transition-state theory on rev-vdW-DF2//r2SCAN+rVV10 run on amorphous HfO2 surface with an OH density of 6.7 nm⁻², reaction [C5H7O2]* + MoCl5 → Cl* + [C5H7O2]MoCl4* at a full inhibitor layer of acetylacetone (enol) (bound by Hacac + OH* → C5H7O2* + H2O; 3.3 per nm²), less one molecule per cell,, 1.19 nm² slab cell, gas phase at 10 Pa (remark: not checked against measurements; its electronic state is in doubt; one patch of a glass that a learned potential made; with estimated vibrations) finished: log10 of the rate constant of the reaction from the adsorbed state in s⁻¹ (400 °C) = 4.8
ωB97M-V//ωB97X-D3(BJ) run on dissociation of rearranged SbOBr2⁺ into SbBr2 and O⁺ in the gas phase (remark: not checked against measurements) finished: dissociation energy at 0 K = 7.92 eV
rev-vdW-DF2 with HSE06 band edges run on CdI2-type HfS2, Zn dopant on a Hf site, atoms exchanged with reservoirs of the pure elements (remark: not checked against measurements) finished: formation energy with Fermi level in mid gap = 4.64 eV, most stable charge with Fermi level in mid gap = -2 e
ωB97M-V//r2SCAN+rVV10 run on amorphous SiO2 with 4.1 OH per nm², reaction O-H* + SiH3(NSi2H6) → O-SiH2(NSi2H6)* + H2, 1.45 nm² cell (remark: r2SCAN+rVV10 missed its lab check on barriers; one patch of a glass that a learned potential made; the slab has a lower form) finished: activation barrier (from the adsorbed state) = 1.74 eV, transition-state energy (relative to the separated reactants) = 0.96 eV
a collision-limit estimate on ωB97M-V//PBE0-D3(BJ) with Lindemann falloff run on gas-phase reaction AlHF2 → AlHF + F (remark: not checked against measurements) finished: log10 of an upper bound on the rate constant in s⁻¹ (300 °C, in 100 Pa of N2) = -46.3
PBEsol at r2SCAN's lattice run on wurtzite ZnO [P63mc], interstitial H, charge +1, C3v symmetry, local vibrational mode: the highest of 3, mainly a stretch of O-H finished: harmonic wavenumber = 3539 cm-1
PBEsol run on diffusion of the Ni self-interstitial along the Σ5 (210)[001] symmetric tilt grain boundary in fluorite NiSi2 (remark: not checked against measurements; a path might leave an antisite behind) finished: migration barrier (along [001]) = 1.88 eV, migration barrier (along [1-20]) = 1.88 eV, migration barrier in the easiest direction minus the bulk's = 0.29 eV, migration barrier in the easiest direction minus the bulk's, plus the segregation energy = -2.10 eV
r2SCAN on HSE06 geometries run on bixbyite In2O3 [Ia-3], vacancy of In, charge 0, spin 1/2, on the In site with 6 O at a mean 2.19 Å, about C2 symmetry, nucleus: In with 5 O at 2.09 to 2.19 Å, 2.51 Å from the atom with the most spin, mean of 2 alike (remark: the isotropic part lacks core polarization) finished: isotropic ¹¹⁵In hyperfine coupling a = -31.8 MHz, axial ¹¹⁵In hyperfine coupling b (A∥ = a + 2b) = 0.42 MHz